DFT results

| Formula | System | Functional | Remark | Core-level O 1s binding-energy shift (relative to its element's mean in the defect-free film) [eV] |
|---|---|---|---|---|
| a-InGaZnO4 (low density, 4.75 g/cc) | O atom (neighbours Ga at 1.91 Å (which has 4 O), In at 2.05 Å (5 O), In at 2.25 Å (5 O), In at 2.65 Å (6 O)), defect-free, quenched sample 2 | LAK ΔSCF on r²SCAN geometries | not checked against measurements; a learned potential made the glass | -0.02 |